DFT results

Within LDA, Ir4P3N5 [P1] is found to have a volume of 11.0 Å³/atom.